[OFR2] Ta2V3Ni [No. 166]: density of states within about 0.4 eV of the Fermi level = 1.135 states/eV per atom
[TASK] CaYRhGa [No. 38]: density of states within about 0.4 eV of the Fermi level = 0.611 states/eV per atom
[HSE12] BaSi2 [No. 191], K-on-Ba substitution (K_Ba), 1 in 12: density of states within about 0.4 eV of the Fermi level = 0.414 states/eV per atom
[r2SCAN+rVV10] Ta5Nb3C2N2 [P3m1], Sb substituting for Nb (site 1 of 3), 1 in 12: density of states within about 0.4 eV of the Fermi level = 0.376 states/eV per atom
[DFT-LDA] fluorite-type PtSn2 [No. 225], Sb-on-Sn substitution (Sb_Sn), 1 in 16: density of states within about 0.4 eV of the Fermi level = 0.396 states/eV per atom
[r2SCAN meta-GGA] MoPt3 [No. 139], neutral Pt vacancy defect (Vac_Pt) (site 2 of 2), 36-atom cell: density of states within about 0.4 eV of the Fermi level = 0.746 states/eV per atom
[DFT (PBEsol)] PtCoO2 [R-3m], F substituting for O, 1 in 14: density of states within about 0.4 eV of the Fermi level = 0.379 states/eV per atom
[SOGGA11] Pt2Te3 [R-3c]: density of states within about 0.4 eV of the Fermi level = 0.468 states/eV per atom
[r2SCAN meta-GGA] Pd7Au [No. 225], Co-on-Pd substitution (Co_Pd) (next to 2 Au and 10 Pd), 3.57% Co: density of states within about 0.4 eV of the Fermi level = 1.194 states/eV per atom, spin polarisation near the Fermi level = -32.53 %, net spin moment of the cell = 12.11 μB, largest spin moment on one atom = 2.398 μB
[HSE12] Sc4ZrNi2Bi [No. 69], Sb-on-Bi substitution (Sb_Bi), 1 in 4: density of states within about 0.4 eV of the Fermi level = 0.480 states/eV per atom
[r2SCAN meta-GGA] ZrTiTe4 [No. 10]: density of states within about 0.4 eV of the Fermi level = 0.382 states/eV per atom
[HSE12s] La2Pd3AuAs4 [P-4m2]: density of states within about 0.4 eV of the Fermi level = 0.288 states/eV per atom